Calculated properties

At the TASK level, 2H-SnS2 (space group P-3m1) shows a calculated band gap of 1.96 eV. Measurements on it find a band gap of 2.28 eV (single crystal, p-type, halogen-free vapor transport, 5% excess sulfur).